formula & case & method & remark & distance between the attacked Ti and the leaving O [Å] & distance between the attacked Ti and the S of the molecule [Å] & distance between the attacking molecule's sulfur and the transferring hydrogen [Å] & d(O_leaving–H_transferred) [Å] \\
\hline
amorphous TiO2 & reaction Ti-O + H2S → Ti-SH + H-O of one molecule with one Ti-O bond, at one 1.96 Å bond picked as typical, with the attacked Ti bonded to 6 O, and the leaving O to 3 Ti at angles of 99° and 102° to the bond, in the product & r2SCAN+rVV10 & a learned potential made the glass; other bonds change too; the attacked bond doesn't fully break & 2.10 & 2.65 & 2.48 & 1.04 \\